{"compound": "ferroelectric orthorhombic HfO2", "system": "titanium–vacancy complex (Ti_Hf–V_Hf)", "method": "r2SCAN", "remark": "Ti_Hf–v_Hf can rearrange into a lower defect; v_Hf can rearrange into a lower defect", "binding energy (positive if they attract) (Ti_Hf(0) + v_Hf(-2) → Ti_Hf–v_Hf(-2)) [eV]": 0.46}